Simulation summary

With PET-OMat-S (machine-learned potential), we obtain for CoNi$_2$CuPt (C2) a G$_{VRH}$ of 77.95 GPa, a modulus of elasticity (Hill average) of 205.8 GPa, a maximum phonon frequency at Γ (simulation cell) of 268.0 cm^-1, a mixing energy relative to CoNi$_2$Cu$_2$ and CoNi$_2$Pt$_2$ in the Imm2 structure of -18.05 meV/atom, a Poisson's ratio from the Hill-averaged bulk and shear moduli of 0.320 and a polycrystalline P-wave velocity of 4.958 km s⁻¹. Calculations on CaIrFeGe2 (I-4m2) with r²SCAN+rVV10 yield an electronic density of states near the Fermi level (within about 0.4 eV) of 0.549 states/eV per atom, a spin polarization ratio near the Fermi energy of -13.07 % and a maximum local spin moment of 2.778 μ_B. Calculations on the Pt$_4$Sn (001) surface (Imma) (14.7 Å film) with HSE06 yield an electronic density of states near the Fermi level (within about 0.2 eV) of 0.590 states/eV per atom. With HSE06, we obtain for a slab cut parallel to the (001) plane of ScZrBi (about 8 Å thick (on the ordered crystal's own axes), with Hf for the outermost Sc) a computed energy gap of 0.00 eV. Calculations on Rb$_2$Ga$_2$Se$_3$S (P1) with HSE06 yield an electron band mass of 0.28 mₑ. With r²SCAN+SOC, we obtain for a neutral Hf-on-Sc antisite in CaScHf2N4 (Imma) (32-atom cell) an electronic density of states near the Fermi level (within about 0.4 eV) of 0.183 states/eV per atom. With HSEsol, we obtain for discandium carbide (Sc$_2$C) (P-3m1) an electronic density of states near the Fermi level (within about 0.2 eV) of 0.562 states/eV per atom and a Fermi velocity averaged over the Fermi surface of 2.731 10⁵ m/s. Calculations on Ti$_3$Ni$_4$Zn (C2/m) with MACE-MPA-0 (machine-learned potential) yield an average volume per atom of 13.3 Å3/atom. Calculations on Al at the B position (AlB) in dinickel boride (Ni$_2$B) (I4/mcm) (6.25% Al) with AM05 yield an electronic density of states near the Fermi level (within about 0.4 eV) of 0.666 states/eV per atom. With HSE06, we obtain for Cr$_4$AlGeC$_2$ (P-6m2) a computed energy gap of 0.00 eV. With LDA, we obtain for a neutral vacant In site (VIn) (next to 3 As and 1 P) in In$_2$Ga$_2$PAs$_3$ (Pm) (32-atom cell, from the pure elements) (remark: doubtful: it includes the strain energy of another functional's geometry) an energy of formation of 3.59 eV. Calculations on the (100) surface of HgTlCl (P4/nmm) (8.7 Å film) with PBEsol yield an EA of 3.92 eV. With r2SCAN, we obtain for Zr6GaBi2 (P-62m) a ρ of 8.360 g/cm3, a mean nearest-neighbor separation of 2.887 angstrom, a length of lattice vector a of 7.714 angstrom, a lattice parameter c of 3.990 angstrom and an average distance from Zr to its 11 nearest neighbors of 3.191 angstrom. With PBEsol, we obtain for the Ga$_4$AlSb$_5$ (100) surface (I-4) (9.7 Å film) a mean nearest-neighbor separation of 2.678 angstrom, a z$_{max}$ − z$_{min}$ of the slab's atomic positions of 8.470 angstrom and a shortest interatomic distance of 2.625 angstrom. Calculations on the Ti$_2$NbPd (110) surface (P4/mmm) (11.2 Å film) with r2SCAN yield an electronic density of states near the Fermi level (within about 0.2 eV) of 1.228 states/eV per atom. With r2SCAN, we obtain for VMo$_2$Mn$_3$ (P4/mmm) (remark: doubtful: the cells may be in different spin or electronic states, so their differences needn't come from the stated change) a length of lattice vector a of 3.016 angstrom, a lattice parameter c of 9.224 angstrom, a ρ of 8.069 g/cm3, a mean nearest-neighbor separation of 2.620 angstrom and an average distance from Mo to its 8 nearest neighbors of 2.644 angstrom.